Computed values

| Formula | Case | Theory | Voronoi spin population of the atom [electrons] |
|---|---|---|---|
| c-silicon | Cr interstitial (Cr_i), charge +1, spin 5/2, about Td symmetry, nucleus: Si with 4 Si at 2.33 to 2.35 Å, 4.8 Å from the atom with the most spin, mean of 4 alike | r²SCAN on HSE06 geometries | 0.011 |
| 3C-silicon carbide | C interstitial (C_i), 3C polytype, charge +1, spin 1/2, about D2 symmetry, nucleus: Si with 4 C at 1.83 to 1.87 Å, 1.83 Å from the atom with the most spin, mean of 4 alike | PBEsol on HSE06 geometries | 0.033 |